Computed values

Compound & Symmetry & System & Theory & Remark & Density of states within about 0.2 eV of the Fermi level [states/eV per atom] \\
\hline
PtAgCu5Al & R3m & (11-20) surface, 4.2 Å film & HSE & doubtful & 0.292 \\